## Sr₂Mn₂OSe₂F₂ (No. 139), substitutional As on the Se site (As_Se), 1 in every 8 substituted
SOGGA results
remark: doubtful
total spin moment ms of the cell: 0.000 Bohr magnetons
maximum local spin moment: 4.065 Bohr magnetons

## MgCrP₂O₇ (No. 5), neutral O-site vacancy (V_O) (site 3 of 4), 33-atom host supercell
DFT (PBEsol) results
total spin moment ms of the cell: 12 Bohr magnetons
maximum local spin moment: 3.272 Bohr magnetons

## Hf3Ti2S4Se6, V substituting for Ti (next to 1 S and 5 Se) in a sheet, 1 in 4
DFT (PBEsol) results
remark: doubtful: the moment doesn't fit the electron count, so bands are partly filled on this k-mesh
total spin moment ms of the cell: 1.667 Bohr magnetons
maximum local spin moment: 1.239 Bohr magnetons

## Na₂AgTlF₆ (No. 146), neutral Tl self-interstitial (Tlᵢ), 30-atom host supercell
HSE06 hybrid DFT results
remark: doubtful
total spin moment ms of the cell: 1 Bohr magnetons
maximum local spin moment: 0.436 Bohr magnetons

## Sc₂V₂O₇ (No. 12), substitutional S on the O site (S_O) (2-fold site), 3.57% S doping
DFT (PBEsol) results
total spin moment ms of the cell: 8 Bohr magnetons
maximum local spin moment: 0.816 Bohr magnetons

## Li₅ReO₆ (No. 12), substitutional Pb on the Li site (Pb_Li) (site 1 of 3), 1 in every 20 substituted
r2SCAN meta-GGA results
total spin moment ms of the cell: 1 Bohr magnetons
maximum local spin moment: 0.264 Bohr magnetons

## Ga₃Al₂N₂As₃ (No. 8), neutral As self-interstitial (Asᵢ), 40-atom host supercell
r2SCAN meta-GGA results
total spin moment ms of the cell: 0.997 Bohr magnetons
maximum local spin moment: 0.137 Bohr magnetons

## YPdAs (P31m), neutral As vacancy (next to 3 Pd and 6 Y), 27-atom cell
DFT-LDA results
remark: doubtful
total spin moment ms of the cell: 0.000 Bohr magnetons
maximum local spin moment: 0.000 Bohr magnetons